Simulation summary

1. monoclinic La6As5Te (No. 12): r²SCAN+rVV10 La 5d orbital occupancy per atom 1.9, La 4f orbital occupancy per atom 0.2, barycentre of the filled part of the La 4f band referenced to the Fermi energy -1.99 eV, As 4s orbital occupancy per atom 1.5, barycentre of the filled part of the As 4s band referenced to the Fermi energy -10.24 eV, As 4p orbital occupancy per atom 3.8
2. tetragonal EuFe4Al8 (No. 139): r²SCAN Eu 5d orbital occupancy per atom 2.4, barycentre of the filled part of the Eu 5d band referenced to the Fermi energy -2.87 eV, Eu 4f orbital occupancy per atom 6.7, barycentre of the filled part of the Eu 4f band referenced to the Fermi energy -0.40 eV, Fe 3d orbital occupancy per atom 6.9, barycentre of the filled part of the Fe 3d band referenced to the Fermi energy -2.33 eV
3. monoclinic BaCdGaF7 (No. 15): r²SCAN Ba 5p orbital occupancy per atom 5.9, centre of gravity of the occupied Ba 5p states with respect to the top of the valence band -8.79 eV, Cd 4d orbital occupancy per atom 10, centre of gravity of the occupied Cd 4d states with respect to the top of the valence band -4.60 eV, Ga 4s orbital occupancy per atom 0.4, centre of gravity of the occupied Ga 4s states with respect to the top of the valence band -5.15 eV
4. orthorhombic La3Pt3Si7 (No. 38): r²SCAN Si 3p orbital occupancy per atom 2.7, barycentre of the filled part of the Si 3p band referenced to the Fermi energy -3.82 eV
5. tetragonal MgAl2 (No. 141): r²SCAN Al 3p orbital occupancy per atom 2.5, barycentre of the filled part of the Al 3p band referenced to the Fermi energy -3.66 eV
6. orthorhombic La2GeSb (No. 63): r²SCAN+rVV10 La 5d orbital occupancy per atom 2.1, La 4f orbital occupancy per atom 0.1, barycentre of the filled part of the La 4f band referenced to the Fermi energy -1.64 eV, Ge 4s orbital occupancy per atom 1.4, barycentre of the filled part of the Ge 4s band referenced to the Fermi energy -8.13 eV, Ge 4p orbital occupancy per atom 2.8
7. tetragonal La2Pd3AuAs4 (No. 115): r²SCAN Au 5d orbital occupancy per atom 9.6, barycentre of the filled part of the Au 5d band referenced to the Fermi energy -5.23 eV, As 4s orbital occupancy per atom 1.6, barycentre of the filled part of the As 4s band referenced to the Fermi energy -11.57 eV, As 4p orbital occupancy per atom 3.6, barycentre of the filled part of the As 4p band referenced to the Fermi energy -3.93 eV
8. tetragonal NbPdGa2 (No. 123): r²SCAN Nb 4d orbital occupancy per atom 4.3, barycentre of the filled part of the Nb 4d band referenced to the Fermi energy -2.42 eV, Pd 4d orbital occupancy per atom 9.3, barycentre of the filled part of the Pd 4d band referenced to the Fermi energy -3.75 eV, Ga 4s orbital occupancy per atom 1.0, barycentre of the filled part of the Ga 4s band referenced to the Fermi energy -7.58 eV